DFT results

[r2SCAN] Hg3Be4Te7 (22-3) [C2]: surface energy = 0.28 J/m²
[HSE06] Ba2Sn [C2/m]: volume = 42.5 Å³ per atom
[r2SCAN] TiBeGe [P63/mmc]: shear modulus = 98 GPa, Young's modulus = 235 GPa
[r2SCAN+rVV10] PdO2 [Pnma], (120) surface: surface energy = 1.52 J/m²
[r2SCAN] Rb3NaBaW3O12 [Ia-3]: density = 5.06 g/cm³, cohesive energy = 5.65 eV/atom
[r2SCAN+rVV10] cubic pyrochlore scandium pyrogermanate (100): surface energy = 2.41 J/m²
[r2SCAN] Nb3VNi2 [Fmm2]: mean linear thermal expansion at 300 K in the full quasi-harmonic approximation by r2SCAN = 8.1 10⁻⁶/K, share of the positive part of the expansion at 300 K that modes with a negative Grüneisen parameter cancel, by r2SCAN = 0.00 %, thermal stress on silicon for each kelvin (from the expansion by r2SCAN) = 1.44 MPa/K
[r2SCAN+rVV10] Cu2Ge3As2Te2 [Imm2]: width of the hyperbolic range of photon energy = 0.01 eV, chroma C* = 2, lightness L* = 68, redness a* = -1, yellowness b* = -2, least plasma energy over polarisations = 0.59 eV